elemental silicon-I, selenium-platinum pair (Se_{Si}–Pt_{Si}), net spin moment: 0 μB for charge +2, 1 μB for charge +1
functional: r2SCAN
remark: such barriers missed their lab check, and real ones can be far lower
Marcus barrier for conduction-band electron capture by the +2 charge state: 0.83 eV
classical hole capture barrier at charge +1 from the configuration coordinate diagram: 0.00 eV
Marcus barrier for hole capture in charge state +1: 0.00 eV